{"compound": "Zr5NbN5H2", "space_group": "P3m1", "method": "r2SCAN meta-GGA", "heat of formation [eV/atom]": -1.47}
{"compound": "monoclinic ordered Ba0.5Sr0.5ThV2O6", "space_group": "Pm, #6", "method": "r²SCAN+U", "heat of formation [eV/atom]": -3.19}
{"compound": "monoclinic Al2Cs2GeO9Te", "space_group": "P21/m, #11", "method": "HSE06 hybrid DFT", "heat of formation [eV/atom]": -2.09}
{"compound": "hexagonal HgMoTe2", "space_group": "P-6m2, #187", "method": "r²SCAN+rVV10", "heat of formation [eV/atom]": -0.20}
{"compound": "monoclinic Ir2Ni2Rh", "space_group": "C2/m, #12", "method": "r²SCAN+rVV10", "heat of formation [eV/atom]": 0.01}
{"compound": "triclinic MoO11Sn4", "space_group": "P-1, #2", "method": "r2SCAN meta-GGA", "heat of formation [eV/atom]": -1.89}
{"compound": "rhombohedral P4Si2Ta", "space_group": "R3m, #160", "method": "r²SCAN+D4", "heat of formation [eV/atom]": -0.37}
{"compound": "MgPtH", "space_group": "P-6m2", "method": "r²SCAN+rVV10", "heat of formation [eV/atom]": -0.31}
{"compound": "orthorhombic ordered Mg0.5Zn0.5Se", "space_group": "Pmc21, #26", "method": "r²SCAN+rVV10", "heat of formation [eV/atom]": -1.13}
{"compound": "trigonal Li2MgSe2", "space_group": "P3m1, #156", "method": "r²SCAN+rVV10", "heat of formation [eV/atom]": -1.40}
{"compound": "Ba7PbBe4Ti7O26", "space_group": "Cm", "method": "r2SCAN meta-GGA", "heat of formation [eV/atom]": -3.19}
{"compound": "Li2BeGeS4", "space_group": "I-42m", "method": "r2SCAN meta-GGA", "heat of formation [eV/atom]": -1.05}
{"compound": "triclinic CoMgNi3O8", "space_group": "P-1, #2", "method": "r²SCAN+U", "heat of formation [eV/atom]": -1.20}
{"compound": "trigonal BiSbTe4", "space_group": "P3m1, #156", "method": "r2SCAN meta-GGA", "heat of formation [eV/atom]": -0.15}
{"compound": "tetragonal Mo2N3Ti2", "space_group": "I4/mmm, #139", "method": "r2SCAN meta-GGA", "heat of formation [eV/atom]": -1.19}
{"compound": "Sc4SiSe3", "space_group": "I4/mmm", "method": "r2SCAN meta-GGA", "heat of formation [eV/atom]": -1.62}
{"compound": "trigonal ordered TaW0.5Mo1.5", "space_group": "P-3m1, #164", "method": "r2SCAN meta-GGA", "heat of formation [eV/atom]": -0.17}
{"compound": "orthorhombic CuEuIn4", "space_group": "Cmcm, #63", "method": "r2SCAN meta-GGA", "heat of formation [eV/atom]": -0.37}
{"compound": "trigonal DyGaTe", "space_group": "P-3m1, #164", "method": "r²SCAN+rVV10", "heat of formation [eV/atom]": -1.00}
{"compound": "rhombohedral AlAsCdGe3SeSi3", "space_group": "R3m, #160", "method": "r2SCAN meta-GGA", "heat of formation [eV/atom]": -0.11}
{"compound": "hexagonal La7Pt3", "space_group": "P63mc, #186", "method": "r2SCAN meta-GGA", "heat of formation [eV/atom]": -0.84}
{"compound": "BaIr2Sn2", "space_group": "P4/nmm", "method": "SCAN", "heat of formation [eV/atom]": -0.51}
{"compound": "rhombohedral Ge2N4Sn", "space_group": "R-3m, #166", "method": "r2SCAN meta-GGA", "heat of formation [eV/atom]": -0.02}
{"compound": "Sc3PS2", "space_group": "Immm", "method": "r2SCAN meta-GGA", "heat of formation [eV/atom]": -2.02}
{"compound": "tetragonal C2N7Na5", "space_group": "I4/mmm, #139", "method": "r2SCAN meta-GGA", "heat of formation [eV/atom]": -0.47}
{"compound": "triclinic F24Ge4Hg9Lu2", "space_group": "P-1, #2", "method": "r²SCAN+D4", "heat of formation [eV/atom]": -2.40}
{"compound": "rhombohedral CaTe2Tl2", "space_group": "R-3m, #166", "method": "rev-vdW-DF2", "heat of formation [eV/atom]": -0.81}
{"compound": "tetragonal Be7S8Zn2", "space_group": "P-4m2, #115", "method": "r2SCAN meta-GGA", "heat of formation [eV/atom]": -1.05}
{"compound": "tetragonal AlC2LiN4", "space_group": "P42/nnm, #134", "method": "B3LYP", "heat of formation [eV/atom]": -0.62}
{"compound": "orthorhombic CrMg7N12Sn4", "space_group": "Pmn21, #31", "method": "r2SCAN meta-GGA", "heat of formation [eV/atom]": -0.62}
{"compound": "monoclinic AsFe2Mn2Se2", "space_group": "P21/m, #11", "method": "r2SCAN meta-GGA", "heat of formation [eV/atom]": -0.51}
{"compound": "RaTe", "space_group": "Fm-3m", "method": "r2SCAN meta-GGA", "heat of formation [eV/atom]": -2.01}